Simulation summary

[r2SCAN+rVV10] Na2Pb3S4 (C2/m): cell volume per atom = 27.1 Å3/atom
[r2SCAN] Y₁₀Si₁₇ (No. 44): ρλ product along the least favorable axis = 48.9 ×10⁻¹⁶ Ω m²